Calculated properties

We ran transition-state theory on rev-vdW-DF2//r2SCAN+rVV10 on the etch step (*O)3SiCl + Cl2(g) → (*O)2SiCl2 + *OCl (Cl2 breaking the Si-O back bond) on α-cristobalite SiO2(101) at a single-silanol coverage of 4.9 groups/nm² (1.63 nm² surface cell) (remark: r2SCAN+rVV10 missed its lab check on barriers; a lower path may exist) and found that its log10(r/s⁻¹) for barrier crossing per vacant site from the gas at 1 Torr and 25 °C is -39.1, its log10(r/s⁻¹) for barrier crossing per vacant site from the gas at 1 Torr and 250 °C is -21.6, its log10(r/s⁻¹) for barrier crossing per vacant site from the gas at 1 Torr and 600 °C is -12.1, its common logarithm of the rate coefficient in s⁻¹ for crossing the barrier from the adsorbed state at 25 °C is -34.6, its common logarithm of the rate coefficient in s⁻¹ for crossing the barrier from the adsorbed state at 250 °C is -14.9 and its common logarithm of the rate coefficient in s⁻¹ for crossing the barrier from the adsorbed state at 600 °C is -4.4.
When the etch step H2O2(g) → H2O (near the surface, with no covalent bond to it) + O (on a further Si and its neighbour Si), with the surface's Si-Si parted (the first reaction of H2O2 near the Si-Si dimer bond of (*Si)2(*SiH)SiH; biaxially strained by +2%) on Si(100)-2×1 with the dangling bond of every dimer atom saturated by one H (1.23 nm² surface cell) is calculated with transition-state theory on HSE06-D3(BJ)//r2SCAN+rVV10 (remark: r2SCAN+rVV10 missed its lab check on barriers; another bond may react more easily), the log10(r/s⁻¹) for barrier crossing per vacant site from the gas at 1 Torr and 25 °C is -13.4, the log10(r/s⁻¹) for barrier crossing per vacant site from the gas at 1 Torr and 250 °C is -6.6, the log10(r/s⁻¹) for barrier crossing per vacant site from the gas at 1 Torr and 600 °C is -2.9, the common logarithm of the rate coefficient in s⁻¹ for crossing the barrier from the adsorbed state at 25 °C is -7.7, the common logarithm of the rate coefficient in s⁻¹ for crossing the barrier from the adsorbed state at 250 °C is 0.5 and the common logarithm of the rate coefficient in s⁻¹ for crossing the barrier from the adsorbed state at 600 °C is 5.0.
We ran transition-state theory on r2SCAN+rVV10 on the etch step *Ga + *OH + HCl(g) → *Ga-Cl + H2O(g) (HCl turning OH into H2O) on GaN(0001) surface with 3/4 ML OH and 1/4 ML H2O atop the surface Ga atoms (1.05 nm² surface cell) (remark: not checked against measurements; a higher saddle may lie on the way; other bonds change too; the polar slab has an unscreened field; the products lie above the transition state; the saddle covers only a later part of the step; the saddle may be that of another motion; the surface is metastable, as it has a lower form) and found that its log10(rate/s⁻¹) per free site, from the gas at 1 Torr and 600 °C is 3.7, its log10 of the barrier-crossing rate constant in s⁻¹ from the initial state, 25 °C is 10.8, its log10 of the barrier-crossing rate constant in s⁻¹ from the initial state, 250 °C is 11.5 and its log10 of the barrier-crossing rate constant in s⁻¹ from the initial state, 600 °C is 11.8.
We ran transition-state theory on ωB97M-V//r2SCAN+rVV10 on the reaction SiH2Cl2(g) + H* → SiH2Cl* + HCl(g) (exchange with a surface group; the two bonds swap partners) at a surface Ge atom on H-covered Ge(001)-2×1 (2.56 nm² cell) (remark: not checked against measurements) and found that its log10(rate/s⁻¹) per free site from the gas at 1 Torr, 300 °C is -11.8, its log10(rate/s⁻¹) per free site from the gas at 1 Torr, 400 °C is -9.7, its log10(rate/s⁻¹) per free site from the gas at 1 Torr, 500 °C is -8.1, its log10 of the rate coefficient in s⁻¹ for crossing the barrier out of the adsorbed state at 300 °C is -3.6, its log10 of the rate coefficient in s⁻¹ for crossing the barrier out of the adsorbed state at 400 °C is -1.2 and its log10 of the rate coefficient in s⁻¹ for crossing the barrier out of the adsorbed state at 500 °C is 0.7.
We ran transition-state theory on ωB97M-V//r2SCAN+rVV10 on the reaction NH2* + H2O2 → OOH* + NH3 (surface group's replacement) on amorphous Si2N2O with 1.7 NH2, 3.4 OH and 3.4 NH per nm² (1.18 nm² cell) (remark: not checked against measurements; its edge-sharing tetrahedra may be unusually reactive; one patch of a glass that a learned potential made) and found that its log10(rate/s⁻¹) per free site from the gas at 1 Torr, 100 °C is -1.2, its log10(rate/s⁻¹) per free site from the gas at 1 Torr, 200 °C is -1.0, its log10(rate/s⁻¹) per free site from the gas at 1 Torr, 300 °C is -0.9, its log10(rate/s⁻¹) per free site from the gas at 1 Torr, 400 °C is -0.8, its log10 of the rate coefficient in s⁻¹ for crossing the barrier out of the adsorbed state at 100 °C is 1.4 and its log10 of the rate coefficient in s⁻¹ for crossing the barrier out of the adsorbed state at 200 °C is 3.4.
When the reaction PH3(g) → PH2* + H* (dissociative adsorption; PH2 goes to the Si atom and H to the Ge atom) at the two atoms of one dimer (bare Si and bare Ge) on bare Si(001)-2×1 surface (2.36 nm² surface cell) is calculated with transition-state theory on rev-vdW-DF2//r2SCAN+rVV10 (remark: r2SCAN+rVV10 missed its lab check on barriers), the log10(rate/s⁻¹) per free site from the gas at 1 Torr, 400 °C is 4.2, the log10(rate/s⁻¹) per free site from the gas at 1 Torr, 600 °C is 3.7, the log10(rate/s⁻¹) per free site from the gas at 1 Torr, 800 °C is 3.5, the log10(rate/s⁻¹) per free site from the gas at 1 Torr, 1000 °C is 3.4, the log10 of the rate coefficient in s⁻¹ for crossing the barrier out of the adsorbed state at 400 °C is 6.5 and the log10 of the rate coefficient in s⁻¹ for crossing the barrier out of the adsorbed state at 600 °C is 7.9.
We ran transition-state theory on RPBE//r2SCAN+rVV10 on the etch step *TiF3 + HF(g) → *TiF3-F + H (on 1 O) (HF splitting its H-F bond; once the site has reacted with 3 HF) on pristine anatase TiO2(101) (1.16 nm² surface cell) (remark: not checked against measurements; a lower path may exist) and found that its log10(rate/s⁻¹) per free site, from the gas at 1 Torr and 250 °C is 2.5, its log10(rate/s⁻¹) per free site, from the gas at 1 Torr and 600 °C is 2.7, its log10 of the unimolecular rate constant in s⁻¹ at 25 °C, adsorbed state to transition state is 7.8, its log10 of the unimolecular rate constant in s⁻¹ at 250 °C, adsorbed state to transition state is 10.3 and its log10 of the unimolecular rate constant in s⁻¹ at 600 °C, adsorbed state to transition state is 11.6.
We ran transition-state theory on HSE06-D3(BJ)//r2SCAN+rVV10 on the reaction Si2H6(g) → Si2H5* + H* (dissociative adsorption) at the two atoms of one dimer (bare Si and bare Si) on clean Si(001)-2×1, with one C atom just under the site (2.36 nm² cell) (remark: r2SCAN+rVV10 missed its lab check on barriers) and found that its log10(rate/s⁻¹) per free site from the gas at 1 Torr, 800 °C is 4.2, its log10(rate/s⁻¹) per free site from the gas at 1 Torr, 1000 °C is 3.9, its log10 of the rate coefficient in s⁻¹ for crossing the barrier out of the adsorbed state at 400 °C is 10.4, its log10 of the rate coefficient in s⁻¹ for crossing the barrier out of the adsorbed state at 600 °C is 10.7, its log10 of the rate coefficient in s⁻¹ for crossing the barrier out of the adsorbed state at 800 °C is 10.9 and its log10 of the rate coefficient in s⁻¹ for crossing the barrier out of the adsorbed state at 1000 °C is 11.0.